ordered Mg₀.₅Cd₀.₅S₀.₅Se₀.₅ (#31), (100)-oriented surface, film 10.4 angstroms in thickness | GGA-PBEsol | IP 6.07 eV
TiVO4 (C2221), (110) surface, 4.6 Å film | HSEsol | IP 7.31 eV
ordered In₀.₈Ga₀.₂P₀.₈Sb₀.₂ (#44), (100)-oriented surface, film 8.4 angstroms in thickness | r²SCAN | IP 4.77 eV
ordered Cd₀.₂Zn₀.₈Se₀.₄Te₀.₆ (#160), (112̄0)-oriented surface, film 6.3 angstroms in thickness | r²SCAN | IP 5.66 eV
HfZrSn2S8 (I-4m2), (100) surface, 4.2 Å film | r²SCAN | IP 6.10 eV
O₂Sn (#227), (001)-oriented surface, film 6.7 angstroms in thickness | DFT-LDA | IP 6.72 eV; vs measured: O2Sn (P42/mnm): ionisation energy 7.9 eV
ordered ScAs₀.₅Sb₀.₅ (#166), (112̄0)-oriented surface, film 3.9 angstroms in thickness | GGA-PBEsol | IP 4.62 eV
IKO₃ (#11), (010)-oriented surface, film 9.6 angstroms in thickness | GGA-PBEsol | IP 6.48 eV